Relaxed structures from a DFT study of one impact of a neutral 50 eV Ar atom on a rearranged form of amorphous Si3N4 with F and NH; on a line that passes 0.80 Å from H 0.7 Å above the top and 1.53 Å from N at the top

They can include metastable forms, forms that only their symmetry keeps from distorting, and reference structures, such as a clean host or a free molecule. Many lattices were held, and may come from another functional. Learned potentials proposed many of the starting structures, and made any amorphous part.

A slab after an impact (10 F, 36 H, 82 N and 62 Si atoms), relaxed in r2SCAN with the first 54 atoms held:
190
Lattice="-10.1355 10.8538 0 -11.3213 -10.8538 0 0 0 22.8" pbc="T T F"
H -9.133 -6.306 2
H -8.54 4.547 2
H -11.556 -6.593 2.169
H -15.703 2.331 2.18
H -4.975 2.331 2.18
H -10.963 4.261 2.169
H -18.052 -3.519 2.398
H -7.324 -3.519 2.398
H -15.069 -2.802 2.417
H -4.34 -2.802 2.417
H -17.973 2.948 2.589
H -7.245 2.948 2.589
H -15.792 -0.397 2.727
H -5.063 -0.397 2.727
H -16.229 4.859 2.786
H -5.5 4.859 2.786
Si -10.314 -6.276 2.898
Si -9.721 4.578 2.898
H -9.366 -2.286 3.009
H -8.773 8.568 3.009
H -11.715 -9.051 3.179
H -11.122 1.802 3.179
N -7.587 -3.935 3.282
N -6.995 6.919 3.282
N -13.239 -4.598 3.483
H -19.083 -0.472 3.474
H -8.355 -0.472 3.474
Si -16.265 1.868 3.478
Si -5.536 1.868 3.478
N -17.746 2.662 3.536
N -7.018 2.662 3.536
N -12.646 6.255 3.483
H -10.863 -1.938 3.608
N -15.983 0.144 3.553
N -5.254 0.144 3.553
H -12.725 0.884 3.606
H -1.996 0.884 3.606
H -10.27 8.916 3.608
N -10.362 -4.662 3.706
Si -14.621 -3.364 3.714
Si -3.893 -3.364 3.714
N -9.769 6.191 3.706
N -13.318 0.096 3.828
N -2.59 0.096 3.828
Si -6.53 -5.104 3.882
Si -9.091 -3.468 3.867
Si -5.938 5.75 3.882
Si -8.498 7.385 3.867
N -11.715 -2.3 4.019
N -11.122 8.554 4.019
N -10.128 -7.307 4.276
N -9.535 3.546 4.276
N -18.792 -0.411 4.433
N -8.064 -0.411 4.433
Si -11.812 -4.003 4.27
Si -11.227 6.857 4.27
Si -11.453 -8.449 4.526
N -15.884 -4.221 4.542
N -5.164 -4.232 4.542
Si -10.869 2.428 4.516
Si -4.045 0.47 4.648
N -12.935 -7.509 4.739
N -14.251 -2.047 4.746
Si -14.778 0.446 4.657
N -12.366 3.366 4.716
Si -8.446 -7.435 4.782
Si -13.32 -5.817 4.814
Si -12.728 -1.189 4.79
Si -2.042 -1.2 4.826
N -15.093 2.126 4.832
N -4.345 2.171 4.766
Si -7.83 3.426 4.803
Si -12.746 5.07 4.825
N -3.503 -2.161 4.862
N -7.48 -6.014 5.07
N -6.832 4.855 5.113
N -10.879 -9.766 5.612
N -8.977 -3.019 5.573
Si -18.577 -1.607 5.633
Si -19.303 0.78 5.609
Si -8.554 0.818 5.566
N -10.27 1.114 5.57
Si -3.131 3.018 5.63
Si -13.856 3.051 5.635
N -8.322 7.825 5.572
N -12.229 -4.861 5.728
Si -7.893 -1.604 5.652
N -11.639 6.005 5.726
N -14.718 -6.131 5.837
N -14.14 4.746 5.869
N -17.016 -2.133 6.036
Si -15.333 -1.935 6.045
N -18.431 2.227 6.006
N -7.666 2.236 6.03
N -6.343 -2.072 6.058
Si -4.657 -1.821 6.122
Si -15.551 -4.662 6.21
Si -4.896 -4.618 6.249
N -4.307 -0.124 6.255
N -12.344 -0.51 6.369
N -1.722 -0.479 6.415
N -15 -0.199 6.432
Si -7.391 -5.792 6.787
N -18.903 -0.36 6.822
N -8.31 -0.327 6.817
Si -6.712 5.065 6.843
N -14.805 -3.249 7.021
Si -10.786 0.042 6.991
Si -0.215 0.064 7.011
N -13.184 2.141 6.964
N -2.528 2.127 6.995
N -6.371 -4.545 7.127
N -16.954 -4.54 7.236
Si -9.332 -3.795 7.179
Si -2.992 0.427 7.188
Si -13.474 0.453 7.183
Si -8.718 7.04 7.151
N -8.99 -5.541 7.325
N -4.428 -3.152 7.267
Si -12.018 -5.187 7.38
N -8.314 5.325 7.351
Si -11.431 5.712 7.393
Si -17.835 2.408 7.635
N -16.812 3.723 7.567
N -6.028 3.704 7.592
N -11.488 -6.826 7.715
Si -17.303 -2.858 7.656
Si -6.463 -2.862 7.677
Si -7.056 2.378 7.688
N -10.857 4.057 7.69
N -10.95 -3.936 7.84
N -10.298 6.924 7.781
N -9.91 9.524 7.902
Si -12.528 -8.195 8.038
N -10.526 -1.351 7.966
Si -11.856 2.683 8.02
Si -15.745 -0.027 8.122
N -8.226 -2.836 8.187
N -7.631 8.021 8.196
N -11.555 -9.595 8.316
Si -9.871 -6.649 8.346
Si -18.077 -0.248 8.317
Si -7.362 -0.24 8.251
N -17.003 1.083 8.283
N -10.917 1.257 8.276
Si -9.249 4.219 8.348
N -13.433 -5.087 8.364
N -6.28 1.067 8.383
H -5.459 3.907 8.41
H -16.293 4.002 8.4
N -12.771 5.86 8.393
N -16.748 -1.391 8.525
N -9.133 -8.211 8.611
Si -14.174 -3.59 8.576
N -6.136 -1.388 8.631
N -8.525 2.661 8.616
N -14.183 0.209 8.739
Si -10.833 8.267 8.706
Si -11.406 -2.577 8.792
N -3.508 0.17 8.796
H -13.111 4.993 8.793
Si -13.795 7.209 8.865
N -12.45 8.334 8.984
H -13.438 -5.743 9.143
Si -9.244 -1.674 9.1
Si -8.692 9.203 9.07
N -13.055 -2.475 9.155
Si -5.165 -0.052 9.158
Si -10.108 -9.487 9.306
H -2.619 -1.619 9.343
Si -9.486 1.369 9.312
F -13.29 -7.85 9.41
F -12.661 2.967 9.385
F -14.914 6.031 9.352
H -13.38 -1.573 9.494
N -19.304 -0.116 9.479
N -8.589 -0.114 9.457
F -15.38 -3.692 9.615
H -2.969 0.543 9.577
H -13.937 0.749 9.564
F -9.985 -5.981 9.795
F -9.381 4.888 9.794
F -4.42 -2.703 9.999
N -9.772 8.437 10.099
N -10.337 -2.433 10.156
F -5.221 0.15 10.735
F -10.001 1.812 10.746
F -10.568 -9.063 10.763
H -10.124 -3.191 10.795
H -9.596 7.7 10.77
